TiSn<sub>3</sub>S<sub>6</sub>Se<sub>2</sub> (space group C2), +1.6% biaxial strain parallel to (100), zero out-of-plane strain by PET-OMat-S (machine-learned potential) -> strain energy per atom 3.057 meV atom⁻¹, mean in-plane stress σ<sub>∥</sub> (positive = tensile) 1.188 GPa
Cu<sub>4</sub>In<sub>4</sub>Se<sub>7</sub>S (space group Imm2), uniaxial strain ε = -2.4% along [010] by r²SCAN -> strain energy per atom 3.298 meV atom⁻¹, tension-positive uniaxial stress -1.755 GPa
CB<sub>4</sub>Cl<sub>6</sub>O (space group R3m), under +3% shear between [11-20] and [0001] by PET-OMAD-S+D3(BJ) (machine-learned potential) -> strain energy per atom 0.047 meV atom⁻¹, shear stress τ 0.061 GPa
niobium monoarsenide (space group I4<sub>1</sub>md), uniaxial strain ε = -1.5% along [110] by BEEF-vdW -> strain energy per atom 3.922 meV atom⁻¹, tension-positive uniaxial stress -4.778 GPa
CePd2Al3In5 (space group Cm), under biaxial strain of -3% in the (100) plane by PET-OMat-S (machine-learned potential) -> strain energy per atom 12.41 meV atom⁻¹, mean in-plane stress σ<sub>∥</sub> (positive = tensile) -3.212 GPa
Rb2FeF5 (space group P4/mmm), -3% uniaxial strain along [001] by PET-OMat-S (machine-learned potential) -> strain energy per atom 5.130 meV atom⁻¹, tension-positive uniaxial stress -2.712 GPa
La<sub>4</sub>GeSi<sub>3</sub> (space group Pmm2), under biaxial strain of -0.75% in the (001) plane by PET-MAD-S 1.6 (machine-learned potential) -> strain energy per atom 1.148 meV atom⁻¹, mean in-plane stress σ<sub>∥</sub> (positive = tensile) -0.955 GPa
Ta<sub>4</sub>N<sub>5</sub> (space group I4/m), under biaxial strain of -3% in the (100) plane by PET-OMAD-S (machine-learned potential) -> strain energy per atom 45.12 meV atom⁻¹, mean in-plane stress σ<sub>∥</sub> (positive = tensile) -23.04 GPa
CoPtNi<sub>2</sub>Si<sub>4</sub> (space group Pm), uniaxial strain ε = +2% along [100] by PET-OMat-S (machine-learned potential) -> strain energy per atom 2.556 meV atom⁻¹, tension-positive uniaxial stress 3.045 GPa
strontium orthovanadate (space group C2), +1.6% biaxial strain parallel to (001), zero out-of-plane strain by PBEsol -> strain energy per atom 3.230 meV atom⁻¹, mean in-plane stress σ<sub>∥</sub> (positive = tensile) 2.578 GPa
Fe3GaN (space group Cmcm), +0.5% biaxial strain in the (001) plane by PET-OMat-S (machine-learned potential) -> strain energy per atom 0.438 meV atom⁻¹, mean in-plane stress σ<sub>∥</sub> (positive = tensile) 1.177 GPa
beryllium telluride (space group F-43m), under +2.25% shear between [110] and [001] by MACE-MPA-0 (machine-learned potential) -> strain energy per atom 1.882 meV atom⁻¹, shear stress τ 1.156 GPa
In<sub>3</sub>Ga<sub>3</sub>PAs<sub>5</sub> (space group R3), uniaxial strain ε = -1% along [0001] by r²SCAN -> strain energy per atom 1.200 meV atom⁻¹, tension-positive uniaxial stress -1.402 GPa
Lu<sub>2</sub>AlNbO<sub>7</sub> (space group Cm), under biaxial strain of -0.8% in the (001) plane by MACE-MPA-0 (machine-learned potential) -> strain energy per atom 1.186 meV atom⁻¹, mean in-plane stress σ<sub>∥</sub> (positive = tensile) -1.663 GPa
MnFe<sub>3</sub> (space group Pmma), uniaxial strain ε = +3% along [100] by PET-OMat-S (machine-learned potential) -> strain energy per atom 6.586 meV atom⁻¹, tension-positive uniaxial stress 6.264 GPa
CaTiP2O8 (space group C2/m), +3.6% biaxial strain in the (100) plane, other dimensions held by PBEsol (remark: doubtful: two programs disagree under PBEsol) -> strain energy per atom 19.47 meV atom⁻¹